Simulation summary

formula	system	theory	remark	log10 of the reactive uptake coefficient at 300 °C, excluding site blocking by the layer
BH3(ads) → BH2(ads) + H(ads) on Mo(321) at a F precoverage of 10.8 nm⁻²	lateral cell area: 1.11 nm²	harmonic transition-state theory on rev-vdW-DF2	this method missed its lab check on clean surfaces' barriers; any barrier to entering the layer is left out	0.0
N2H4(ads) → NH2NH(ads) + H(ads) on Ru(0001) at a Cl precoverage of 5.9 nm⁻²	lateral cell area: 1.02 nm²	harmonic transition-state theory on RPBE//rev-vdW-DF2	any barrier to entering the layer is left out	-6.6